Relaxed structures from a DFT study of Ru(EtCp)2 adsorbed on hydroxylated rutile SnO2(110), with 4.7 terminal OH and 4.7 bridging OH per nm²

They can include metastable forms and reference structures, such as a clean host or a free molecule. Learned potentials proposed many of the starting structures, and made any amorphous part.

A slab (C14H42O108RuSn48), relaxed in r2SCAN+rVV10 with the first 90 atoms held:
213
Lattice="11.7086 0 0 4.0184 10.9974 0 0 0 39" pbc="T T F"
H 0.828 0.143 5.003
H 3.453 1.976 5.006
H 6.062 3.806 5
H 8.692 5.643 5.003
H 11.317 7.475 5.007
H 13.927 9.304 5.001
O 2.922 1.295 5.444
O 5.537 3.125 5.444
O 8.164 4.962 5.444
O 10.786 6.794 5.445
O 13.402 8.622 5.445
O 4.319 10.459 5.444
H 6.565 1.755 5.693
H 9.187 3.588 5.692
H 11.807 5.422 5.694
H 2.718 7.256 5.695
H 5.341 9.089 5.694
H 7.963 10.921 5.693
O 7.095 1.01 6.107
O 9.716 2.843 6.107
O 12.337 4.676 6.109
O 3.249 6.51 6.108
O 5.871 8.343 6.108
O 8.492 10.176 6.108
O 9.669 0.12 7.24
O 12.29 1.953 7.241
O 3.202 3.786 7.242
O 5.824 5.619 7.24
O 8.445 7.452 7.241
O 11.066 9.284 7.242
Sn 2.659 1.777 7.392
Sn 5.279 3.61 7.392
Sn 7.901 5.443 7.391
Sn 10.522 7.275 7.392
Sn 13.143 9.109 7.392
Sn 4.056 10.942 7.392
Sn 8.5 1.793 7.465
Sn 11.122 3.626 7.466
Sn 2.034 5.459 7.466
Sn 4.655 7.292 7.465
Sn 7.277 9.125 7.465
Sn 9.898 10.958 7.466
O 4.719 1.633 7.638
O 7.339 3.466 7.635
O 9.961 5.299 7.638
O 12.582 7.132 7.638
O 3.494 8.965 7.635
O 6.116 10.798 7.637
O 7.262 0.776 8.745
O 9.883 2.609 8.745
O 12.504 4.442 8.746
O 3.417 6.274 8.745
O 6.038 8.107 8.745
O 8.659 9.94 8.746
O 11.658 0.071 9.449
O 2.571 1.904 9.449
O 5.192 3.738 9.449
O 7.813 5.571 9.449
O 10.434 7.403 9.45
O 13.056 9.236 9.45
Sn 1.314 0.911 10.747
O 5.114 1.058 10.712
Sn 3.936 2.744 10.747
O 7.735 2.891 10.712
Sn 6.556 4.577 10.747
O 10.356 4.724 10.713
Sn 9.178 6.41 10.747
O 12.977 6.557 10.713
Sn 11.799 8.243 10.747
O 3.89 8.39 10.713
Sn 14.42 10.076 10.748
O 6.511 10.223 10.714
Sn 7.173 0.904 10.802
Sn 9.794 2.737 10.802
Sn 12.415 4.57 10.802
Sn 3.328 6.403 10.802
Sn 5.949 8.236 10.802
Sn 8.57 10.069 10.803
O 9.226 0.759 10.857
O 11.847 2.592 10.857
O 2.76 4.425 10.857
O 5.381 6.258 10.858
O 8.002 8.091 10.858
O 10.623 9.924 10.857
O 2.657 1.782 12.054
O 5.278 3.615 12.054
O 7.899 5.448 12.054
O 10.52 7.28 12.055
O 13.141 9.114 12.055
O 4.054 10.947 12.054
O 12.364 4.641 12.849
O 3.277 6.475 12.848
O 5.899 8.309 12.849
O 8.521 10.142 12.85
O 7.123 0.977 12.85
O 9.744 2.809 12.85
O 9.642 0.165 14.049
O 12.262 1.997 14.048
O 3.175 3.831 14.048
O 5.796 5.664 14.044
O 8.418 7.497 14.047
O 11.039 9.33 14.049
Sn 11.695 0.019 14.101
Sn 2.607 1.853 14.098
Sn 5.229 3.686 14.098
Sn 7.849 5.519 14.098
Sn 10.471 7.352 14.099
Sn 13.092 9.184 14.1
Sn 5.845 0.014 14.156
O 4.666 1.699 14.195
Sn 8.466 1.847 14.157
O 7.288 3.532 14.194
Sn 11.086 3.678 14.157
O 9.908 5.365 14.196
Sn 13.707 5.511 14.153
O 12.53 7.198 14.193
Sn 4.621 7.345 14.151
O 3.443 9.03 14.195
Sn 7.242 9.178 14.155
O 6.063 10.863 14.194
O 7.211 0.851 15.457
O 9.831 2.684 15.459
O 12.454 4.515 15.454
O 3.365 6.352 15.452
O 5.985 8.182 15.454
O 8.607 10.016 15.455
O 11.607 0.144 16.162
O 2.517 1.978 16.156
O 5.142 3.816 16.156
O 7.758 5.647 16.156
O 10.383 7.479 16.157
O 13.007 9.31 16.16
O 5.063 1.119 17.268
O 7.684 2.953 17.275
O 10.309 4.786 17.272
O 12.923 6.619 17.262
O 3.842 8.454 17.288
O 6.459 10.284 17.272
Sn 1.281 0.961 17.438
Sn 3.903 2.791 17.427
Sn 6.524 4.628 17.438
Sn 9.147 6.459 17.432
Sn 11.764 8.293 17.436
Sn 14.386 10.127 17.441
Sn 7.123 0.977 17.513
Sn 9.744 2.811 17.518
Sn 12.367 4.641 17.509
Sn 3.274 6.477 17.503
Sn 5.903 8.306 17.508
Sn 8.521 10.14 17.51
O 9.2 0.801 17.673
O 11.822 2.634 17.671
O 2.735 4.466 17.663
O 5.35 6.3 17.678
O 7.979 8.133 17.663
O 10.597 9.966 17.669
O 2.69 1.742 18.794
O 5.306 3.57 18.787
O 7.933 5.413 18.786
O 10.549 7.244 18.797
O 13.17 9.073 18.8
O 4.082 10.912 18.804
H 3.223 0.995 19.203
H 5.838 2.829 19.206
H 8.455 4.676 19.221
H 11.08 6.499 19.208
H 13.701 8.322 19.204
H 4.61 10.172 19.22
O 6.855 1.454 19.466
O 9.488 3.294 19.468
O 12.121 5.131 19.462
O 2.979 6.93 19.459
O 5.678 8.787 19.464
O 8.255 10.619 19.464
H 6.323 0.769 19.896
H 8.948 2.623 19.909
H 11.602 4.449 19.911
H 2.394 6.263 19.852
H 5.172 8.102 19.924
H 7.697 9.948 19.883
H 3.186 4.213 20.431
H 4.876 5.92 20.49
H 7.158 7.225 21.115
C 5.604 5.614 21.228
H 4.8 2.565 21.341
H 14.168 9.583 21.326
H 2.356 3.091 21.494
C 3.107 3.882 21.468
H 4.146 9.079 21.5
C 6.805 6.311 21.57
C 4.45 3.384 21.985
C 5.511 4.438 22.039
C 14.931 9.282 22.046
H 2.751 4.723 22.069
H 14.185 7.264 22.149
C 7.468 5.567 22.591
H 15.119 10.133 22.704
C 14.485 8.061 22.836
C 6.67 4.418 22.882
H 4.336 2.952 22.983
H 8.403 5.829 23.062
Ru 5.516 6.211 23.326
H 13.589 8.313 23.416
H 6.896 3.656 23.614
C 3.814 7.533 23.781
H 5.411 9.105 23.775
C 5.036 8.172 24.167
H 2.895 5.62 24.494
C 3.711 6.326 24.544
C 5.675 7.37 25.162
C 4.853 6.227 25.397
H 6.612 7.592 25.65
H 5.056 5.43 26.096

A slab (C14H42O108RuSn48), relaxed in r2SCAN+rVV10 with the first 90 atoms held:
213
Lattice="11.7086 0 0 4.0184 10.9974 0 0 0 39" pbc="T T F"
H 0.828 0.143 5.003
H 3.453 1.976 5.006
H 6.062 3.806 5
H 8.692 5.643 5.003
H 11.317 7.475 5.007
H 13.927 9.304 5.001
O 2.922 1.295 5.444
O 5.537 3.125 5.444
O 8.164 4.962 5.444
O 10.786 6.794 5.445
O 13.402 8.622 5.445
O 4.319 10.459 5.444
H 6.565 1.755 5.693
H 9.187 3.588 5.692
H 11.807 5.422 5.694
H 2.718 7.256 5.695
H 5.341 9.089 5.694
H 7.963 10.921 5.693
O 7.095 1.01 6.107
O 9.716 2.843 6.107
O 12.337 4.676 6.109
O 3.249 6.51 6.108
O 5.871 8.343 6.108
O 8.492 10.176 6.108
O 9.669 0.12 7.24
O 12.29 1.953 7.241
O 3.202 3.786 7.242
O 5.824 5.619 7.24
O 8.445 7.452 7.241
O 11.066 9.284 7.242
Sn 2.659 1.777 7.392
Sn 5.279 3.61 7.392
Sn 7.901 5.443 7.391
Sn 10.522 7.275 7.392
Sn 13.143 9.109 7.392
Sn 4.056 10.942 7.392
Sn 8.5 1.793 7.465
Sn 11.122 3.626 7.466
Sn 2.034 5.459 7.466
Sn 4.655 7.292 7.465
Sn 7.277 9.125 7.465
Sn 9.898 10.958 7.466
O 4.719 1.633 7.638
O 7.339 3.466 7.635
O 9.961 5.299 7.638
O 12.582 7.132 7.638
O 3.494 8.965 7.635
O 6.116 10.798 7.637
O 7.262 0.776 8.745
O 9.883 2.609 8.745
O 12.504 4.442 8.746
O 3.417 6.274 8.745
O 6.038 8.107 8.745
O 8.659 9.94 8.746
O 11.658 0.071 9.449
O 2.571 1.904 9.449
O 5.192 3.738 9.449
O 7.813 5.571 9.449
O 10.434 7.403 9.45
O 13.056 9.236 9.45
Sn 1.314 0.911 10.747
O 5.114 1.058 10.712
Sn 3.936 2.744 10.747
O 7.735 2.891 10.712
Sn 6.556 4.577 10.747
O 10.356 4.724 10.713
Sn 9.178 6.41 10.747
O 12.977 6.557 10.713
Sn 11.799 8.243 10.747
O 3.89 8.39 10.713
Sn 14.42 10.076 10.748
O 6.511 10.223 10.714
Sn 7.173 0.904 10.802
Sn 9.794 2.737 10.802
Sn 12.415 4.57 10.802
Sn 3.328 6.403 10.802
Sn 5.949 8.236 10.802
Sn 8.57 10.069 10.803
O 9.226 0.759 10.857
O 11.847 2.592 10.857
O 2.76 4.425 10.857
O 5.381 6.258 10.858
O 8.002 8.091 10.858
O 10.623 9.924 10.857
O 2.657 1.782 12.054
O 5.278 3.615 12.054
O 7.899 5.448 12.054
O 10.52 7.28 12.055
O 13.141 9.114 12.055
O 4.054 10.947 12.054
O 9.743 2.811 12.849
O 12.363 4.644 12.849
O 3.278 6.477 12.849
O 7.121 0.976 12.85
O 5.899 8.309 12.852
O 8.52 10.142 12.852
O 9.643 0.167 14.047
O 12.262 2 14.045
O 3.174 3.832 14.047
O 5.795 5.666 14.046
O 8.416 7.497 14.047
O 11.038 9.332 14.047
Sn 11.695 0.022 14.101
Sn 2.606 1.854 14.1
Sn 5.227 3.688 14.099
Sn 7.848 5.519 14.096
Sn 10.47 7.353 14.095
Sn 13.092 9.187 14.098
Sn 5.843 0.015 14.16
O 4.665 1.701 14.194
Sn 8.465 1.847 14.154
O 7.286 3.533 14.195
Sn 11.086 3.68 14.155
O 9.907 5.366 14.197
Sn 13.707 5.514 14.152
O 12.529 7.2 14.194
Sn 4.621 7.348 14.158
O 3.442 9.033 14.194
Sn 7.242 9.179 14.157
O 6.063 10.865 14.198
O 7.213 0.853 15.455
O 9.831 2.685 15.456
O 12.452 4.519 15.455
O 3.364 6.349 15.452
O 5.988 8.188 15.463
O 8.604 10.014 15.461
O 11.611 0.15 16.162
O 2.513 1.98 16.161
O 5.137 3.818 16.156
O 7.753 5.651 16.155
O 10.379 7.484 16.15
O 13.004 9.316 16.155
O 5.062 1.127 17.243
O 7.685 2.96 17.275
O 10.303 4.787 17.271
O 12.925 6.622 17.271
O 3.832 8.454 17.256
O 6.464 10.288 17.307
Sn 1.28 0.964 17.448
Sn 3.9 2.796 17.432
Sn 6.519 4.629 17.437
Sn 9.141 6.462 17.419
Sn 11.766 8.297 17.427
Sn 14.386 10.13 17.435
Sn 7.12 0.981 17.51
Sn 9.743 2.811 17.512
Sn 12.365 4.644 17.509
Sn 3.275 6.479 17.505
Sn 5.895 8.31 17.522
Sn 8.522 10.15 17.52
O 9.197 0.805 17.671
O 11.819 2.638 17.674
O 2.732 4.472 17.671
O 5.35 6.299 17.666
O 7.977 8.14 17.696
O 10.599 9.966 17.663
O 2.685 1.757 18.801
O 5.309 3.569 18.793
O 7.93 5.423 18.792
O 10.552 7.232 18.776
O 13.168 9.079 18.793
O 4.079 10.907 18.801
H 3.221 1.02 19.223
H 5.844 2.817 19.198
H 8.46 4.681 19.207
H 11.08 6.48 19.184
H 13.697 8.332 19.205
H 4.602 10.152 19.211
O 6.838 1.452 19.459
O 9.485 3.289 19.469
O 12.096 5.129 19.462
O 3.015 6.97 19.459
O 5.554 8.736 19.47
O 8.341 10.726 19.456
H 6.235 0.797 19.847
H 4.938 8.071 19.818
H 8.959 2.602 19.904
H 11.566 4.442 19.893
H 2.495 6.286 19.906
H 8.05 10.026 20.057
H 8.822 7.861 20.337
H 4.847 5.184 20.898
H 6.151 6.379 20.937
H 7.129 4.126 21.011
H 11.629 9.102 21.038
H 11.495 7.366 21.194
C 8.804 8.234 21.349
C 5.644 5.601 21.513
C 11.388 8.302 21.749
H 6.62 8.536 21.733
H 9.587 4.464 21.77
C 6.645 4.52 21.909
C 7.634 8.582 22.098
C 9.959 8.458 22.171
H 6.111 3.673 22.356
H 5.196 6.07 22.392
H 13.4 8.162 22.526
C 9.121 4.828 22.675
C 7.708 4.957 22.87
C 12.387 8.329 22.897
Ru 8.672 6.933 23.081
C 9.482 8.93 23.437
C 8.057 9.004 23.393
H 12.378 9.291 23.412
H 12.159 7.551 23.63
C 9.787 5.237 23.869
H 10.854 5.244 24.031
C 7.511 5.46 24.197
H 7.414 9.326 24.198
H 10.098 9.18 24.287
H 6.556 5.665 24.656
C 8.789 5.626 24.815
H 8.967 5.982 25.818
